DFT results

| Formula | Symmetry | Case | Functional | Remark | Result |
|---|---|---|---|---|---|
| Pb7SnS6Se2 | #2 | Cu(Pb) center (next to 5 S and 1 Se), 1 in 14 | r²SCAN | doubtful: a label or description may not fit the structure that was computed | average distance from the dopant site to its 6 nearest neighbors 2.805 angstrom |
| NaO | #194 | (11-20)-oriented surface, 9.2 Å film | HISS | - | calculated smallest valence-to-conduction band gap at the same k-point 3.835 eV |
| LaFeF6 | Fm-3m | - | MACE-MPA-0 (machine-learned potential) | - | volume per atom 20 Å³ per atom |
| Ta5Al3 | #65 | In(Al) center (next to 4 Al and 8 Ta), 1 in 12 | HSE06 | - | electronic DOS in a window of about ±0.4 eV centered on the Fermi energy 0.438 states/eV per atom |
| RuPdGeSi | #31 | Pb(Si) center, 1 in 8 | LDA | doubtful: it includes the strain energy of another functional's geometry | substitutional energy 2.3 eV |
| chalcopyrite CdGeAs2 | - | Ru(Cd) center, 1 in 10 | r²SCAN | - | substitutional energy 1.6 eV |
| Li2BaAs2 | I4/mmm | (100) surface, 11.2 Å film | HSE06 | - | calculated bandgap 0.8 eV |
| Ag3PTe4 | #31 | (100)-oriented surface, 17.3 Å film | SOGGA | - | EA 3.9 eV |
| AlIn3N4 | #38 | - | PET-MAD-S 1.6 (machine-learned potential) | - | incompressibility 143 GPa |
| scheelite-type YVO4 | I41/a | (101) surface, 9.1 Å film | PBEsol | - | specific surface energy 1.0 J/m^2 |
| TiMo3 | - | (010)-cut slab, about 9 Å thick ({110} on the underlying cubic axes), with Nb for the outermost Ti | PBEsol | - | work function φ 4.6 eV |
| Mo2CSi | #187 | V(Si)^{0} center, 36-atom cell | r²SCAN+SOC | - | electronic DOS in a window of about ±0.4 eV centered on the Fermi energy 0.526 states/eV per atom |
| Bi3TeSe3 | P21/m | (010) surface, 10.1 Å film | r²SCAN | - | specific surface energy 0.2 J/m^2 |
| In2Ga2S3Se3 | C2 | (100) surface, 9.5 Å film | PBEsol | - | specific surface energy 0.3 J/m^2 |
| W5MoAl2 | #115 | - | r²SCAN | - | electronic DOS in a window of about ±0.4 eV centered on the Fermi energy 0.391 states/eV per atom; Voigt–Reuss–Hill shear modulus 150.1 GPa; Hill-averaged Young's modulus 378.1 GPa; elastic stiffness constant C11 531.1 GPa; elastic stiffness constant C12 125.5 GPa; elastic stiffness constant C13 133.6 GPa |
| Ti2RuPt5 | #55 | V(Ti)^{0} center, 32-atom cell | OFR2 | - | electronic DOS in a window of about ±0.4 eV centered on the Fermi energy 0.649 states/eV per atom |
| CoSn4 | #125 | (100)-oriented surface, 12.4 Å film | PBEsol | - | work function φ 4.2 eV |
| InGa3P2As2 | #160 | - | PBE0 | - | calculated largest Eg near the Fermi energy 1.679 eV; calculated E_LUMO − E_HOMO 1.679 eV |
| Rh2NiSe6 | #2 | - | PBEsol | - | volume per atom 18 Å³ per atom |
| Ca2ScCu9 | C2/m | (100) surface, 8.2 Å film | r²SCAN+D3(BJ)-ATM | - | specific surface energy 1.3 J/m^2 |
| Fe5Sn | P-3m1 | (10-10) surface, 14.2 Å film | HISS | - | electronic DOS in a window of about ±0.2 eV centered on the Fermi energy 0.199 states/eV per atom; spin polarization near the Fermi level 7.85 %; maximum local spin moment 3.109 μ_B |
| AgAuAl2O4 | P-6m2 | (11-20) surface, 4.3 Å film | vdW-DF-C09 | - | EA 4.1 eV |
| UNi2 | #194 | (10-10)-oriented surface, 4.2 Å film | PBEsol | - | magnetic moment per atom 0.8 μB per atom |
| V3Cr5 | #229 | Vac(V)^{0} center, 32-atom cell, Cr-rich | HSE06 | doubtful: it includes the strain energy of another functional's geometry | defect formation energy 6.0 eV |